With DFT (PBEsol), we obtain for Hf2 Mn1 Pt9 (P4/mmm) (AFM, alternating (001) planes) an average volume per atom of 15.4 Å^3/atom. With DFT (PBEsol), we obtain for Al1 Pd2 Sn1 (P21/c) (ε_[001] = -2.4%, uniaxial) an electronic DOS in a window of about ±0.4 eV centered on the Fermi energy of 0.273 states/eV per atom and a uniaxial stress (+ tensile, − compressive) of -2.406 GPa. With MACE-MPA-0 (machine-learned potential), we obtain for Hg3 Ir2 Sc3 (P-62m) a lowest q = 0 optical phonon frequency ν_opt (minus sign if imaginary) of 48.01 1/cm. Calculations on RuCoNi (P3m1) with DFT (r2SCAN) yield a lowest q = 0 optical phonon frequency ν_opt (minus sign if imaginary) of 74.41 1/cm.